La<sub>2</sub>Zn<sub>3</sub>AlGe<sub>4</sub> (space group C222, no. 21), Ni substitutional on Ge (site 1 of 3), 1 out of 12
functional: r2SCAN
substitutional energy: -0.69 eV